Computed values

one H atom adsorbed on a monolayer of h-BN / transition-state theory on rev-vdW-DF2 (remark: the same calculation in r2SCAN+rVV10 missed its lab check on barriers; the prefactor is assumed, and may be tenfold off; only a scale, as the barrier is under 3 kT) / rate per path of hopping in the easiest direction (250 °C): 8.3e+11 s⁻¹ / rate per path of hopping in the easiest direction (400 °C): 1.9e+12 s⁻¹
Ge–Ge bond-breaking reaction of NH₄⁺/HF₂⁻ with Ge(GeH₃)₃-GeH₃, a cluster model for germanium, in water, adduct-free direct pathway, 1 M etchant as a preformed complex, 3 added explicit waters / PBE0-D3(BJ)/SMD//B3LYP-D4 (remark: this method missed its lab check; the change with temperature is unreliable; ωB97M-V's barriers for Ge and SiGe are far above those from measured etch rates) / log10 of the Eyring rate per bond in s⁻¹ (80 °C, 1 mol/L of preassociated etchant): -14.3
HfO2 (Pca21), La on Hf's site, charge 0, spin 1/2, about C1 symmetry, nucleus: O with 1 O at 2.08 Å and 4 Hf at 2.19 to 2.32 Å, 2.08 Å from the atom with the most spin / r2SCAN on HSE06 geometries (remark: a lower, rearranged state exists; the electron may be partly the host's own) / quadrupole coupling eQVzz/h of ¹⁷O: -5.76 MHz / net spin on the atom (in its Voronoi cell): 0.372 electrons
wurtzite AlN, C replacing N complexed with S replacing N, minimum-energy configuration at every charge state / HSE06 (remark: the pair may not be bound; not checked against measurements) / relaxation volume (charge +2, Fermi level at the valence band top): 13.7 Å³ / relaxation volume (charge +2, Fermi level at the conduction band bottom): 27.7 Å³ / slope of the formation energy with tensile biaxial strain in the (001) plane (charge +2, Fermi level at the valence band top): -201 meV/% / slope of the formation energy with tensile strain under uniaxial stress along [100] (charge +2, Fermi level at the valence band top, minimum over orientations): -93 meV/% / slope of the formation energy with tensile strain under uniaxial stress along [100] (charge +2, Fermi level at the valence band top, maximum over orientations): -61 meV/%
amorphous Ga-Zn oxide (Ga:Zn = 5:1), Zn atom (with a share of the trapped electrons; neighbours O at 1.93, 2.00 and 2.12 Å; nearest metal Ga at 2.58 Å; 1.67 Å from the defect) at an O vacancy with one H 2.4 Å away (charge -1; as H on metal; the missing O was bonded to 2 Ga and 1 Zn; the metals nearest to the vacant site are Ga at 1.5 Å, Zn at 1.7 Å, Ga at 2.1 Å, Ga at 2.6 Å and Ga at 2.9 Å) / HSE06 ΔSCF on r2SCAN geometries (remark: not checked against measurements; a learned potential made the glass; metals trap two of the electrons; without the cell's charged background, about 0.2 eV higher per unit of positive charge) / core-level Zn 2p binding-energy shift (relative to its element's mean in the defect-free film): -0.51 eV
Co(CH₂CHCH)(CO)₃ adsorbed on the Co/Si-terminated CoSi₂(110) surface / rev-vdW-DF2 (remark: this method missed its lab check) / formation energy (against Co(s), CH4(g), H2O(g) and H2(g)): 7.25 eV
4H-SiC (P63mc), P on C's site next to Sc on Si's site, 4H polytype, charge +1, spin 1/2, on the quasi-cubic site of C and the quasi-cubic site of Si, about Cs symmetry, nucleus: Sc with 4 C at 2.07 to 2.37 Å and 1 P at 2.43 Å, part of the defect, 2.14 Å from the atom with the most spin / HSE06 (remark: transition-metal guests' couplings missed their lab check) / principal ⁴⁵Sc hyperfine value (smallest in size): 11.7 MHz / principal ⁴⁵Sc hyperfine value (middle in size): 16.3 MHz / principal ⁴⁵Sc hyperfine value (largest in size): 111 MHz / core-polarization part of the isotropic ⁴⁵Sc hyperfine coupling: -13.9 MHz
Ag solute at the Σ19(116)[1-10] symmetric tilt GB in bcc Mo, substituted for Mo, areal solute concentration 1.63 atoms/nm² / PBEsol + Landauer transport (remark: the same calculation in r2SCAN missed its lab check on pure metals' clean boundaries; may not be converged) / specific resistance added to the clean boundary's: 0.045 fΩ m² / specific resistance: 0.865 fΩ m² / mean electron reflection probability: 52.4 % / Landauer conductance per area: 0.6055 ×10¹⁵ S/m²
gas-phase dissociative electron attachment e⁻ + Mg(tBu)2 → Mg(tBu) + tBu⁻ / r2SCAN-D4//ωB97X-D3(BJ) (remark: not checked against measurements) / thermochemical threshold energy at 0 K: 1.80 eV
clean Ir(111), band of the rock of CH2 bonded to C and Ir (mixed with the rock of CH3 bonded to C; 2 modes per cell) at the reacting site after the step ZnEt* → Zn* + Et* (earlier: ZnEt2 dissociates at its bond to Et), in-plane cell area of 1.0 nm² / PBEsol (remark: not checked against measurements; the product may have lower forms) / infrared intensity (per cell, field normal to the surface): 0.0 km/mol
Ag diffusion along the symmetric tilt grain boundary of hcp Ru with boundary plane (10-11) and tilt axis [1-210] / r2SCAN (remark: this method missed its lab check) / energy of the substitutional Ag above the most stable state of Ag there: 0.00 eV / energy of the pair of substitutional Ag and a vacancy on Ru sites above the most stable state of Ag there: 1.46 eV
amorphous Ga-Zn oxide (Ga:Zn = 1:1), Ga atom (bonded to 4 O; 2.79 Å from the defect) at an O vacancy (charge +2; the missing O was bonded to 1 Ga and 2 Zn; nearest metals Zn at 2.5 Å, Zn at 2.5 Å, Ga at 2.8 Å, Ga at 3.1 Å and Ga at 3.4 Å) / r2SCAN (remark: not checked against measurements; a learned potential made the glass; includes a lasting rearrangement of the glass; without the cell's charged background, about 0.2 eV higher per unit of positive charge; with the core hole its sign may differ) / initial-state Ga 1s binding-energy shift (relative to its element's mean in the defect-free film): 0.52 eV / initial-state Ga 1s binding-energy shift (relative to the same atom without the defect): 0.34 eV
substitutional Ga on an Hf site near the amorphous HfO₂/amorphous InGaZnO₄ interface, within a-HfO₂, 1.7 Å beyond interface 2, first shell of 6 O / HSE06 (remark: one site in one model; a metastable level; involves a charge at which the stack's own anions bond to each other; this method missed its lab check; includes rebonding) / mass-weighted displacement ΔQ between the charge states (+1/0): 11.5 amu^½ Å
single Nb-for-Ni substitution (site depth 3.8 Å) in Ni-terminated δ-Ni₂Si(100), c > a > b cell setting / rev-vdW-DF2 (remark: a whole plane shifted sideways, so it may depend on the slab's size) / height of Nb above the clean surface's top atoms: -3.40 Å / displacement of Nb from the lattice site: 0.39 Å / distance from Nb to the nearest Si: 2.48 Å / distance from Nb to the nearest Ni: 2.59 Å / Bader charge of Nb: 0.90 e / largest displacement of a host atom: 0.51 Å
cubic ZnS, sulfur–zinc divacancy, minimum-energy configuration at every charge state / r2SCAN (remark: not checked against measurements) / relaxation volume (charge -2, Fermi level at the valence band top): -30.9 Å³ / relaxation volume (charge -2, Fermi level at the conduction band bottom): -49.6 Å³ / slope of the formation energy with tensile biaxial strain in the (001) plane (charge -2, Fermi level at the valence band top): 122 meV/% / slope of the formation energy with tensile strain under uniaxial stress along [110] (charge -2, Fermi level at the valence band top, minimum over orientations): 40 meV/% / slope of the formation energy with tensile strain under uniaxial stress along [110] (charge -2, Fermi level at the valence band top, maximum over orientations): 85 meV/%
GaN(0001):F (3 F per 4 top Ga), reaction Ga* + F* + HI(g) → GaI* + HF(g) at a top Ga atom (originally bonded to 3 N and 3 F), surface area of 1.40 nm² per cell / ωB97M-V//r2SCAN+rVV10 (remark: not checked against measurements; the polar slab has an unscreened field) / reaction energy of the ligand's uptake: -0.86 eV
hydroxylated w-ZnO(0001) with a bridging OH coverage of 5.6 nm⁻², F atom (in ClF2; bonded to Cl, and to Zn of the surface) of reacted ClF3 (split into ClF2 (on O and Zn) and F (on Zn)), adsorbed at a surface density of 0.92 × 10¹⁴ per cm² / r2SCAN ΔSCF on r2SCAN+rVV10 geometries (remark: not checked against measurements; the slab has an unscreened polarization field; other products may be lower; less sure, as electrons probably drifted into a level that the hole pulls down) / core-level F 1s binding-energy shift (relative to F bonded to Cl in gaseous ClF3, a mean over 3 such atoms): -5.68 eV / final-state (screening) part of the F 1s shift (relative to F bonded to Cl in gaseous ClF3, a mean over 3 such atoms): -2.12 eV
product complex of the gas-phase protolysis Nb((CH3)3CN)(N(CH3)2)3 + (CH3)3CNH2 → Nb((CH3)3CNH)((CH3)3CN)(N(CH3)2)2 + HN(CH3)2, in the singlet electronic state / ωB97X-D3(BJ) / entropy at 298 K and 1 bar relative to the separated reactants: -191.7 J/(mol K) / total Hirshfeld charge on the first reactant's atoms: 0.12 e
CH₃CH(CH₂)NC(CH₃)NC(CH₃)CH₃(a) → CH₃C(CH₃)NC(CH₃)NCH(CH₂)CH₂(a) + H(a) on the Al-terminated (100) face of NiAl / rev-vdW-DF2 (remark: not checked against measurements) / reaction energy (each species adsorbed separately): -0.55 eV
amorphous Ga-Zn-O with Ga:Zn = 2:1, Zn atom (bonded to 4 O at 1.89 to 1.99 Å), pristine, quenched model 4 / r2SCAN with semicore states (remark: such values missed their lab check; a learned potential made the glass) / quadrupole coupling C_Q of ⁶⁷Zn: 19.4 MHz
gas-phase dissociative electron attachment e⁻ + YCl2(NEtMe) → YCl2 + NEtMe⁻ / CCSD(T)//ωB97X-D3(BJ) (remark: not checked against measurements) / thermochemical threshold energy at 0 K: 3.26 eV
O diffusion into the Pd(111) surface, weakest-bound O_ads of 3 per cell (5.0 atoms nm⁻²), starting in the first 2.15 Å below the surface and ending 2.15–4.3 Å below it, both at minimum-energy sites, coadsorbates staying on the surface / rev-vdW-DF2 (remark: not checked against measurements) / overall barrier (without zero-point energy): 1.72 eV / zero-point correction to the barrier: -0.02 eV / rate prefactor (300 °C): 7.4e+12 s⁻¹
amorphous In-Ga-O with In:Ga = 1:1, Ga atom (bonded to 4 O; 2.34 Å from the defect) at an O vacancy (charge +2; the missing O was bonded to 3 Ga; nearest metals Ga at 2.0 Å, Ga at 2.2 Å, Ga at 2.3 Å, Ga at 3.2 Å and In at 3.5 Å) / r2SCAN (remark: such values missed their lab check; a learned potential made the glass) / quadrupole coupling C_Q of ⁷¹Ga: 28.4 MHz / field-gradient asymmetry η: 0.45
2H-MoS2 (P63/mmc) with Zr on 12.5% of the Mo sites (2.3×10²¹ cm⁻³), bulk layered crystal, periodic array of neutral dopants, at the undoped r2SCAN+rVV10 lattice, no spin-orbit coupling / r2SCAN on r2SCAN+rVV10 geometries (remark: not checked against measurements) / shift on doping of the lowest level into which the conduction band edge splits: 0.091 eV / spectral weight of the lowest level into which the conduction band edge splits: 67 % / shift on doping of the second-lowest level into which the conduction band edge splits: 0.201 eV / spectral weight of the second-lowest level into which the conduction band edge splits: 18 %